Formula; Case; Method; Remark; C_Q (e²qQ/h) of ⁶⁷Zn [MHz]
amorphous InGaZnO4 with a low mass density of 5.24 g cm⁻³; "Zn atom (bonded to 4 O; 2.10 Å from the defect) at an O vacancy (charge +2; the missing O was bonded to 1 In, 2 Ga and 1 Zn; nearest metals Ga at 1.9 Å, Ga at 2.0 Å, Zn at 2.1 Å, In at 2.5 Å and Zn at 3.7 Å)"; LAK on r2SCAN geometries; "such values missed their lab check; a learned potential made the glass; includes a lasting rearrangement of the glass; the sign means little, as η is near 1"; 26.2